Simulation summary

Mo2SeTe3 (Pmn21), sheet, 1 layer / rev-vdW-DF2 / mean distance to the nearest neighbour 2.638 Å / height between the outermost atoms 3.715 Å / lattice constant a 3.481 Å / lattice constant b 6.024 Å
ordered W0.5Mo0.5 (Cmmm), (010) slab, slab thickness = 11.1 Å / DFT (PBEsol) / mean distance to the nearest neighbour 2.662 Å / distance between the film's outermost nuclei 8.729 Å / shortest distance between two atoms 2.646 Å